Within r2SCAN+rVV10, LiGa3As2Te2 [F-43m] is found to have an atomic volume of 25.5 Å³ per atom.